Ba2OSnSr (space group P4/mmm) / SevenNet-0 (machine-learned potential) (remark: doubtful: the cell and its end members may not have kept one structure) / ΔE_mix vs. Pm-3m Ba3SnO and Pm-3m Sr3SnO: 11.39 meV atom⁻¹